gas-phase dissociation TiCl3(OSiMe3)⁺ → TiCl2(OSiMe3) + Cl⁺; ωB97M-V//ωB97X-D3(BJ) (remark: not checked against measurements); fragmentation energy at 0 K 7.11 eV